Computed values

1. FeB-type lanthanum monosilicide, (001)-oriented surface, thickness t = 8.9 Å: PBE+D3 density of electronic states g(E) within roughly 0.2 eV on either side of the Fermi level 0.896 states/eV per atom
2. Ta2NbN3 in P-62m, (10-10) surface, 18.0 Å film: PBEsol density of electronic states g(E) within roughly 0.2 eV on either side of the Fermi level 0.312 states/eV per atom
3. AlCu, (100) film, about 11 Å thick: LDA (remark: doubtful) density of electronic states g(E) within roughly 0.2 eV on either side of the Fermi level 0.357 states/eV per atom
4. ordered Hf$_{0.5}$Zr$_{0.5}$N in No. 187, (11$\bar{2}$0)-oriented surface, thickness t = 7.9 Å: PBEsol density of electronic states g(E) within roughly 0.2 eV on either side of the Fermi level 0.542 states/eV per atom
5. TaNb2CN2 in Immm, (001) surface, 18.9 Å film: rev-vdW-DF2 (remark: doubtful) density of electronic states g(E) within roughly 0.2 eV on either side of the Fermi level 0.436 states/eV per atom
6. PtCoSi$_4$ in No. 166, (11$\bar{2}$0)-oriented surface, thickness t = 3.9 Å: PBEsol density of electronic states g(E) within roughly 0.2 eV on either side of the Fermi level 0.425 states/eV per atom
7. FeRh, (110) film, about 10 Å thick, with Al for the outermost Fe: PBE density of electronic states g(E) within roughly 0.2 eV on either side of the Fermi level 0.755 states/eV per atom, spin polarization P close to the Fermi level -48.50 %, maximum site-projected spin moment 3.186 Bohr magnetons
8. Nb, (111) film, about 8 Å thick: PBE density of electronic states g(E) within roughly 0.2 eV on either side of the Fermi level 1.296 states/eV per atom
9. NiSb$_2$Te$_4$ in No. 166: vdW-DF-C09 density of electronic states g(E) within roughly 0.2 eV on either side of the Fermi level 0.691 states/eV per atom
10. VCoB$_2$ in No. 119, (100)-oriented surface, thickness t = 7.4 Å: vdW-DF-cx density of electronic states g(E) within roughly 0.2 eV on either side of the Fermi level 0.716 states/eV per atom
11. W$_2$Ni$_3$Si Laves phase, (10$\bar{1}$0)-oriented surface, thickness t = 12.3 Å: PBEsol density of electronic states g(E) within roughly 0.2 eV on either side of the Fermi level 1.127 states/eV per atom
12. indium monobismuthide (InBi) in No. 129, (100)-oriented surface, thickness t = 9.8 Å: LDA (remark: doubtful) density of electronic states g(E) within roughly 0.2 eV on either side of the Fermi level 0.367 states/eV per atom